DFT results

Crystal & Symmetry & Method & Remark & Magnetic moment [μB per atom] \\
\hline
orthorhombic vanadium iron boride V$_{9}$Fe$_{4}$B$_{2}$ & Cmmm & r²SCAN & the magnetic order is undecided & 0.36 \\
monoclinic Cs$_{10}$Nb$_{2}$Pb$_{5}$Sn$_{4}$S$_{8}$ & Cm & r2SCAN+rVV10 & - & 0.00 \\
tetragonal calcium cobalt iron oxide Ca$_{3}$Co$_{3}$Fe$_{2}$O$_{12}$ & I4$_{1}$/acd & r2SCAN+U & - & 0.15 \\
Zn3In2O4 & R3m & r²SCAN & - & 0.00 \\
orthorhombic iron tin nitride FeSnN$_{2}$ & Pna2$_{1}$ & r²SCAN & - & 0.00 \\
Pd5Hg3Cd5S3 & Pmmm & r2SCAN+rVV10 & - & 0.00 \\
orthorhombic Ta(CN$_{2}$)N & Pmn2$_{1}$ & r2SCAN+rVV10 & - & 0.00 \\
tetragonal Y-V-W compound YV$_{6}$W & I4/mmm & r²SCAN & - & 0.00 \\
CdAl3Sb5 & P-4 & r2SCAN+rVV10 & - & 0.00 \\
orthorhombic Mn$_{2}$O$_{2}$(BO$_{3}$) & Cmcm & HSE06 & the magnetic order is undecided & 0.88 \\
tetragonal barium thioaluminate & I422 & r²SCAN & - & 0.00 \\
monoclinic silver nickel oxide Ag$_{3}$Ni$_{2}$O$_{6}$ & C2/m & r²SCAN & - & 0.09 \\
monoclinic strontium zirconium silicide SrZrSi & P2/m & r²SCAN & the magnetic order is undecided & 0.02 \\
hexagonal titanium arsenide Ti$_{2}$As & P6$_{3}$/mmc & r2SCAN+rVV10 & - & 0.00 \\
MnCo3Ni3B3 & P63mc & r²SCAN & - & 0.80 \\
hexagonal Ti-Pt compound TiPt$_{3}$ & P6$_{3}$/mmc & r²SCAN & - & 0.00 \\